Calculated properties

Formula & Case & Method & Remark & Result \\
\hline
baddeleyite-type hafnium oxide & Mg interstitial (Mg$_{\mathrm{i}}$), q = +2 & PBEsol & - & minimum principal value of the onsite force-constant tensor Φ$_{ii}$ of the magnesium atom 5.6 eV/Å²; middle eigenvalue of the on-site force-constant matrix of Mg 19.3 eV/Å²; Mg self-force constant along the stiffest principal axis 27.4 eV/Å² \\
oxygen vacancy near the HfO$_2$/GaN(0001) interface & N-face (000-1) GaN/a-HfO$_2$ interface 2, site 1.5 Å into the HfO$_2$, bonded to 3 Hf & HSE06 & one site in one model; the defect moves or rebonds away from this site; this method missed its lab check & effective correlation energy U for defect charge q = 0 1.68 eV; effective correlation energy U for defect charge q = -1 0.12 eV \\
otherwise clean Si(001)-2×1 & reaction CH3* → CH2* + H* (decomposition of an adsorbed fragment; the group's H moves to a surface Si atom that is bonded to its site, and its C atom bonds to a surface Si atom that is bonded to its site) at neighbouring atoms of two dimers in one row (Si-CH3 and Si-H), A$_{cell}$ = 2.36 nm² & r2SCAN+rVV10 & not checked against measurements; a state with two lone dangling bonds may have a lower, spin-polarized form & total-energy change on reaction 0.20 eV \\
thermal ALD of Ir on Ir(111) from Ir(hfac)(CO)2, then AlH3(N(CH3)3) & doses: 10 Pa for 2 s then 100 Pa for 10 s, with 5 s purges, hfac: hexafluoroacetylacetonate & a mean-field microkinetic model on optB88-vdW//rev-vdW-DF2 (worse than guessing on published processes) & this model missed its lab check; the model has no sink for the precursor's carbon, so any that stays limits growth; no growth of Ir, with solid Al2O3 favoured; that may be false, as this functional puts deposition too far uphill & net growth per cycle (GPC) of Ir at 100 °C 0.00 atoms/nm² \\
substitutional carbon (C_O) near the interface in an amorphous HfO$_2$-on-InGaZnO$_4$ stack, both layers amorphous & 3.7 Å deep in a-InGaZnO$_4$, measured from interface 2 & r²SCAN & one site in one model; one charge is only metastable; includes a wider rearrangement of the stack; an unsure charge correction; the same calculation in HSE06 missed its lab check & Fermi level above the amorphous InGaZnO$_4$ VBM at which charge states +6 and +5 have equal formation energy 3.09 eV \\
bare CoSi2(111), ending in a Si-Co-Si trilayer & Cl atom (in Cl2Sn; bonded to Sn, and to Si of the surface; one of 2 alike) of reacted SnCl4 (split into Cl2Sn (on Co and Si) and 2 × Cl (on Co and Si)), coverage 0.91 per nm² & r2SCAN ΔSCF on r2SCAN+rVV10 geometries & its lab check passed, but had no case like this; other products may be lower & Cl 2p3/2 core-level binding energy relative to E$_F$ (calibrated against one experimental peak) 198.62 eV \\
CH$_3$OH(a) → CH$_2$OH(a) + H(a) on Ru(0001) precovered with 1.3 hexafluoroacetylacetonato ligands/nm² & 1.59 nm² cell, hfac: hexafluoroacetylacetonate & optB88-vdW//rev-vdW-DF2 & the same calculation in rev-vdW-DF2 missed its lab check on clean surfaces' barriers; the clean surface's cell may differ in width & transition-state energy relative to that on the clean surface, both referenced to the gas phase -0.35 eV \\
rock salt GaN with Be on 12.5% of the cation sites and Sn on 12.5% of the cation sites & stress-free, one quasi-random Ga36Be6Sn6N48 cell & r2SCAN+rVV10 & - & ECN(N) 4.7; mean interatomic distance from N to its bonded neighbors 2.033 Å \\